Computed values

zinc-blende aluminum phosphide, Sc-on-Al substitution (Sc_Al) by DD-RSH-CAM → nearest-neighbour distance d_NN of Sc (neighbour: P), charge 0 2.49 angstrom, off-center displacement of Sc (charge state 0) 0.08 angstrom